DFT (LDA) predicts that the trigonal Ba$_2$Zn$_2$O$_2$SeTe(11$\bar{2}$0) surface in #156 (10.5 Å film) has an E$_{vac}$ − E$_{VBM}$ of 4.46 eV.
DFT-HSE06 gives Sn substituting for Al (site 2 of 2) in In4GaAl3P8 in Cm (1 in 6) a substitution energy of 2.51 eV.
DFT-r2SCAN gives a (11$\bar{2}$0) slab of BaRhTeO$_6$ (about 8 Å thick (on the ordered crystal's own axes)) a work function of 5.26 eV.
HISS gives the tetragonal Cs$_2$SbOF$_5$(100) surface in #107 (9.5 Å film) an E$_{vac}$ − E$_{CBM}$ of 1.91 eV.
HISS gives the rhombohedral IrCo$_2$NiGa$_4$(11$\bar{2}$0) surface in #166 (10.3 Å film) (remark: doubtful: it includes the strain energy of another functional's geometry) a surface energy γ of 1.30 J/m^2.
rVV10 gives Al3GaSn4Te4 in Pm a density of 4.656 g/cm3, an average nearest-neighbor distance ⟨d$_{NN}$⟩ of 2.708 Å, a lattice parameter a of 7.571 Å, a unit cell dimension b of 4.370 Å, a cell parameter along the c axis of 12.50 Å and a lattice parameter β (conventional cell) of 101.6 deg.
vdW-DF-C09 gives RbLi2InCl6 in R-3 an electron effective mass m* of 0.76 m_0.
GLLB-SC gives Sr4Se3Te in I4/mmm a m$_h$* (harmonic average over directions) of 0.511 m_0.
BEEF-vdW predicts that the rhombohedral HgInPSe(11$\bar{2}$0) surface in #160 (10.5 Å film) has a computed band-gap energy of 0.80 eV.
DFT-HSE06 gives the (100) surface of Rh3In in I4/mmm (3.9 Å film) (remark: doubtful: it includes the strain energy of another functional's geometry) a surface energy γ of 1.91 J/m^2.
GAM gives the orthorhombic Sr$_3$Cu$_2$O$_5$(010) surface in #71 (5.9 Å film) an E$_{vac}$ − E$_{VBM}$ of 3.50 eV.
MS1 gives the monoclinic ordered Hf$_{0.5}$Ti$_{0.5}$Ni(010) surface in #11 (4.0 Å film) a work function of 4.10 eV.
HSE12s predicts that the triclinic LaNiCu$_2$(001) surface in #2 (12.0 Å film) (remark: doubtful: it includes the strain energy of another functional's geometry) has a surface energy γ of 1.12 J/m^2.
vdW-DF2 gives an atomically thin sheet of trigonal Mg$_2$CoBr$_6$ in #162 (2 layers) a largest local magnetic moment (spin contribution) of 2.465 μ_B.
DFT-PBEsol predicts that a neutral vanadium-site vacancy in tetragonal Zr$_2$VPt in #123 (32-atom cell, from the pure elements) (remark: doubtful: the cells may be in different spin or electronic states, so their differences needn't come from the stated change) has a formation enthalpy of 1.15 eV.
DFT-r2SCAN gives a B atom occupying a Zn lattice site in a sheet of zinc molybdate (ZnMoO$_4$) (1 in 6) (remark: doubtful) an E$_{vac}$ − E$_{VBM}$ of 5.26 eV.
DFT-HSE06 gives hexagonal NbMo$_2$N$_3$ in #182 a mean density of states in a window of roughly ±0.4 eV centred on E$_F$ of 0.368 states/eV per atom.
DFT-r2SCAN gives a Sn atom occupying an As lattice site (site 3 of 5) in monoclinic Ga$_6$PAs$_5$ in #6 (1 in 10) a substitution energy of 1.86 eV.
r2SCAN+SOC gives the tetragonal IrCuZnGa(100) surface in #119 (7.6 Å film) a surface energy γ of 1.59 J/m^2.
r2SCAN+SOC gives a neutral Se-site vacancy (site 2 of 6) in a sheet of PdZrWSe$_6$ (27-atom cell, from the pure elements) (remark: doubtful: it includes the strain energy of another functional's geometry) a formation enthalpy of 1.27 eV.
DFT-r2SCAN predicts that tetragonal Ti$_4$Pt$_4$AlInSb$_2$ in #82 has a m$_h$* (harmonic average over directions) of 0.851 m_0, a median ħω of optical transitions of 2.685 eV and an enthalpy of mixing ΔH$_{mix}$ from the I$\bar{4}$2d end members Ti$_2$Pt$_2$InSb and Ti$_2$Pt$_2$AlSb of -1.701 meV/atom.
LAK predicts that hexagonal lithium niobite (LiNbO$_2$) in #194 has a computed widest band gap in the vicinity of the Fermi level of 1.949 eV and a computed ε(lowest unoccupied) − ε(highest occupied) of 1.949 eV.
DFT-r2SCAN predicts that a Zn atom occupying a Co lattice site (site 1 of 2) in monoclinic LaYCo$_2$ in #5 (1 in 14) has a mean density of states in a window of roughly ±0.4 eV centred on E$_F$ of 1.065 states/eV per atom.
DFT (LDA) predicts that orthorhombic Na$_2$AgAsS$_4$ in #31 has a m$_h$* (harmonic average over directions) of 1.218 m_0.
vdW-DF2 gives tetragonal Pt$_2$Ni$_3$Al$_5$ in #123 a mean density of states in a window of roughly ±0.4 eV centred on E$_F$ of 0.394 states/eV per atom.
r2SCAN+SOC predicts that a Ge atom occupying an Al lattice site in tetragonal LaAg$_6$Al$_2$ in #123 (1 in 8) (remark: doubtful: it includes the strain energy of another functional's geometry) has a substitution energy of -0.35 eV.
BLYP predicts that Sr4Al5Ga in Amm2 has a mean density of states in a window of roughly ±0.4 eV centred on E$_F$ of 0.656 states/eV per atom.
DFT-HSE06 gives orthorhombic MnPt$_4$Co$_2$Ni$_2$ in #71 (remark: doubtful: it includes the strain energy of another functional's geometry) an enthalpy of mixing ΔH$_{mix}$ from the I4/mmm end members MnPt$_4$Ni$_4$ and MnPt$_4$Co$_4$ of -25.26 meV/atom.
optPBE-vdW predicts that a P atom occupying an O lattice site in hexagonal BaAlBO$_3$F$_2$ in #190 (1 in 18) (remark: doubtful: it includes the strain energy of another functional's geometry) has a substitution energy of 7.88 eV.
MACE-MPA-0 (machine-learned potential) gives the rhombohedral Fe$_3$Ge$_2$(10$\bar{1}$1) surface in #166 (4.2 Å film) a surface energy γ of 1.31 J/m^2.
DFT-r2SCAN predicts that the hexagonal ordered YTe$_{0.5}$Se$_{0.5}$(11$\bar{2}$0) surface in #194 (8.2 Å film) has a work function of 2.99 eV.
DFT (LDA) gives the rhombohedral RbAlSbH(11$\bar{2}$0) surface in #160 (17.5 Å film) an E$_{vac}$ − E$_{VBM}$ of 3.88 eV.